At the PBE level, eta-carbide Mo6Co6C shows a formation energy from the elements of -0.06 eV/atom.

According to r2SCAN, sodium niobium tungsten oxide (NaNbWO6) (space group #74) has a formation energy from the elements of -2.47 eV/atom.

At the PBE level, holmium vanadium sulfide (Ho2VS5) (space group #55) shows a formation energy from the elements of -1.81 eV/atom.

According to PBEsol, a freestanding sheet of ordered Sn0.5Ge0.5Te2 has a formation energy from the elements of 0.04 eV/atom.

At the PBE+D2 level, AlB3N3P (space group Pmm2) (remark: doubtful: it includes the strain energy of another functional's geometry) shows a formation energy from the elements of -0.19 eV/atom.

According to PBE, Ba2GaFeO4F2 (space group #139) (remark: doubtful: it includes the strain energy of another functional's geometry) has a formation energy from the elements of -2.33 eV/atom.

At the SevenNet-l3i5 (machine-learned potential) level, calcium iron iodide (Ca2FeI6) (space group #225) shows a formation energy from the elements of -0.81 eV/atom.

At the PBE level, Pb3Mg2S4Se (space group #160) shows a formation energy from the elements of -0.82 eV/atom.

According to WC, Nb4N2O (space group P-6m2) has a formation energy from the elements of -1.13 eV/atom.

At the vdW-DF-C09 level, HfGe2SiO8 (space group #12) (remark: doubtful: it includes the strain energy of another functional's geometry) shows a formation energy from the elements of -2.46 eV/atom.

At the optB88-vdW level, ordered ZrS1.25Te0.75 (space group #6) (remark: doubtful: it includes the strain energy of another functional's geometry) shows a formation energy from the elements of -1.48 eV/atom.

At the PET-OMat-S (machine-learned potential) level, ordered Ta0.5Nb0.5C (space group #174) shows a formation energy from the elements of -0.18 eV/atom.

According to PBE+D3(BJ), ordered GaSe0.5S0.5 (space group #187) (P-6m2 order with 0% unlike pairs) has a formation energy from the elements of -0.64 eV/atom.

At the MS2 level, ordered In0.75Al0.25N (space group #156) (remark: doubtful: it includes the strain energy of another functional's geometry) shows a formation energy from the elements of -0.24 eV/atom.

At the LDA level, Ga4Al2P3Sb3 (space group #115) shows a formation energy from the elements of -0.26 eV/atom.

According to PBEsol, AgAu2In3 intermetallic (space group #156) has a formation energy from the elements of 0.00 eV/atom.

According to SevenNet-0 (machine-learned potential), Ni2AsBr (space group #187) (remark: doubtful: it relaxed to a cell whose proportions differ from the given one's by over 8%) has a formation energy from the elements of -0.13 eV/atom.

According to PBEsol, TiPt2IrSi4 (space group Pm) (remark: doubtful: it includes the strain energy of another functional's geometry) has a formation energy from the elements of -0.65 eV/atom.

At the PBEsol level, Ge2SiN4 (space group R3m) shows a formation energy from the elements of -0.41 eV/atom.

According to PET-OMat-S+D3(BJ) (machine-learned potential), indium gallium phosphide (InGa2P3) (space group #21) has a formation energy from the elements of -0.31 eV/atom.

At the PBEsol level, CaZnW2O8 (space group P2) shows a formation energy from the elements of -2.31 eV/atom.

According to PBEsol, titanium molybdenum nitride (TiMoN2) (space group #187) has a formation energy from the elements of -1.16 eV/atom.

At the PBE level, zirconium iron cobalt silicide (Zr18FeCo4Si4) (space group #6) shows a formation energy from the elements of -0.42 eV/atom.

Experimentally, LiCl (phase not stated) has a formation enthalpy of -409 kJ/mol (standard enthalpy). At the PBE level, lithium chloride (LiCl) (space group #216) shows a formation energy from the elements of -1.88 eV/atom.

According to PBEsol, WMoO6 (space group Cmmm) has a formation energy from the elements of -2.04 eV/atom.

At the PET-MAD-S 1.6 (machine-learned potential) level, SbGa2AlN4 (space group #111) shows a formation energy from the elements of -0.28 eV/atom.

At the r2SCAN level, VCuI2F (space group C2/m) (remark: doubtful: it includes the strain energy of another functional's geometry) shows a formation energy from the elements of -1.05 eV/atom.

According to SevenNet-0+D3(BJ) (machine-learned potential), ordered In0.5Ga0.25Al0.25N (space group #160) has a formation energy from the elements of -0.45 eV/atom.

According to LDA, ZnSeCl (space group P21/m) has a formation energy from the elements of -0.78 eV/atom.

At the PBE level, platinum cobalt vanadium silicide (Pt2CoVSi4) (space group #6) shows a formation energy from the elements of -0.51 eV/atom.

According to PBE+D3(BJ), Hf2ZrS5Se (space group #156) has a formation energy from the elements of -1.64 eV/atom.

According to r2SCAN, tungsten niobium oxide (WNbO4) (space group #113) has a formation energy from the elements of -2.41 eV/atom.